Calculated properties

| Crystal | Space group | System | Functional | Remark | Result |
|---|---|---|---|---|---|
| amorphous indium zinc oxide with an atomic In:Zn ratio of 1:3 | - | O atom (bonded to 2 In and 2 Zn; 2.61 Å from the defect) at interstitial H (charge -1; as a hydroxyl; nearest metals Zn at 2.4 Å, Zn at 2.7 Å, Zn at 2.7 Å, In at 2.8 Å and In at 2.9 Å) | LAK on r2SCAN geometries | such values missed their lab check; a learned potential made the glass; it may ionize in a larger cell; metals trap two of the electrons, and in HSE06 such forms are almost never as stable as charge +1; includes a lasting rearrangement of the glass | quadrupole coupling C_Q of ¹⁷O 2.62 MHz |
| gas-phase ligand-exchange intermediate (reactants RhH2F4 + AlH3, products RhH3F3 + AlH2F) | - | multiplicity 4, sole reacting bonds old Rh-F and new Al-F | r2SCAN-D4//ωB97X-D3(BJ) | not checked against measurements; a species has a lower, rearranged form; a species is a high-lying quartet, not what would really form | enthalpy at 298 K relative to the separated reactants -174.0 kJ/mol |
| WSe2 (tungsten(IV) selenide) | - | Se recoil, 2H phase, W coordination 3, 150 atoms, 0 K, r2SCAN+rVV10 a and c, Miller-Bravais recoil direction [-1 0.04 0.96 0.42], 4° from the nearest bond, impact parameter 0.2 Å relative to the W atom 2.5 Å ahead, one trajectory, recoil energy 35.7 eV | r2SCAN molecular dynamics | - | time of the highest potential energy 131.6 fs; distance of the struck atom from its site (at the highest potential energy) 2.35 Å; closest Se-Se approach in the cell 2.00 Å; closest Se-W approach in the cell 1.53 Å; closest W-W approach in the cell 2.21 Å |
| F-modified Si(100) (13.5 F nm⁻² added to the bare p(2×2) buckled-dimer reconstruction) | - | one impact of a neutral 15 eV Ar atom, incident along the normal, aimed at a point 0.1 Å from the highest atom, which is F, on a line that passes 0.10 Å from F 1.0 Å above the top and 1.01 Å from Si 0.2 Å below the top, slab at 0 K | PBEsol on r2SCAN geometries | not checked against measurements; one trajectory, not a mean | lasting energy change (of the relaxed slab and whatever left it, at rest, over the untouched slab and the free projectile) 3.23 eV |
| Ni3Si (trinickel silicide) | Pm-3m, no. 221 | interstitial Br diffusion, resting configuration: Br substitutes for Si and expels it, in Br2 gas at 1 bar, ideal dilute solution without compound formation | r2SCAN+rVV10 + harmonic transition-state theory on rescaled r2SCAN geometries and vibrations | not checked against measurements; the small cell strains the interstitial, raising its energy; the small cell strains the saddle, raising its energy; one saddle of the network is mostly a move of host atoms, with an assumed prefactor; reaching this path from the most stable site may cost more | log10 of the permeability in atoms/(m s) (100 °C) -97.4; log10 of the permeability in atoms/(m s) (400 °C) -46.2; log10 of the permeability in atoms/(m s) (800 °C) -22.4 |
| third transition state in the aqueous cleavage of the Ge-Ge bond of Ge(OH)2F-GeH3 (a cluster model of germanium) by HF | - | 3 further explicit waters, etchant at 1 mol/L, associative path; at this point: 2 H transfers | B3LYP-D4/C-PCM | - | Ge-Ge distance (bond to the leaving group) 4.242 Å; magnitude of the imaginary frequency 720 cm-1 |
| perovskite CaTiO3 with 1 Bi for Ca and 1 Li for Ca in 8 formula units | - | lowest arrangement found, stress-free, space group Pm, pseudocubic axes a ≤ b ≤ c, single domain at 0 K and fixed strain | GGA-PBEsol | the same calculation in r2SCAN+rVV10 missed its lab check; the perovskite cell's tilts and polarity may come from its cation order; the cell is polar, so this may be a frozen ferroelectric's response; r2SCAN+rVV10 overestimates undoped CaTiO3's permittivity | lowest principal static permittivity 51.8; middle principal static permittivity 152; highest principal static permittivity 191 |
| reaction Al(CH3CH(CH2)CH3)2(iPr-amd)* → Al(CH3CH(CH2)CH3)(iPr-amd)* + CH3CH(CH2)CH3* on Al/Cu-terminated η2-CuAl(001) (axes b < c < a) | - | iPr-amd: N,N'-diisopropylacetamidinate | rev-vdW-DF2 | this method missed its lab check | activation barrier from the adsorbed reactant 0.24 eV; energy of the transition state relative to the gas-phase reactant -1.12 eV |
| ordered Hf0.5Zr0.5O2 | P-1, no. 2 | Pd at an interstitial site, atomically ordered alloy, each species in equilibrium with its pure elemental phase | rev-vdW-DF2 with HSE06 band edges | a lower state may be missing; not checked against measurements | formation energy with Fermi level in mid gap 3.54 eV; most stable charge with Fermi level in mid gap 2 e |
| a-InGaZnO (In:Ga:Zn = 5:1:3) | - | In atom (with a share of the trapped electrons; neighbours O at 2.08, 2.25 and 2.37 Å; nearest metal Zn at 2.81 Å; 2.73 Å from the defect) at interstitial H (charge -1; as a hydroxyl; nearest metals In at 2.3 Å, Zn at 2.5 Å, In at 2.5 Å, In at 2.7 Å and Zn at 3.0 Å) | r2SCAN meta-GGA | a learned potential made the glass; metals trap two of the electrons, and in HSE06 such forms are almost never as stable as charge +1; includes a lasting rearrangement of the glass | gain of s electrons in the atom's sphere (relative to the same atom without the defect) 0.22 |
| W solute diffusion in the bcc Mo lattice | - | - | r2SCAN meta-GGA | this method missed its lab check | migration barrier of the pair of substitutional W and a vacancy on Mo sites 1.65 eV |
| a-Si3N4 with NH2 and NH (reconstructed) + 3.4 HF nm⁻² | - | recoil ejection of Si from the surface, kick along the outward normal to the Si atom and not to its ligands, which has 3 Si-N and 1 Si-F bonds to the surface or its ligands and lies 2.02 Å below the highest atom, 1.16 nm² cell at 0 K | PBEsol on r2SCAN geometries | not checked against measurements; a learned potential made the glass | frozen-atom removal energy (to take neutral Si far away with every atom frozen) 18.97 eV |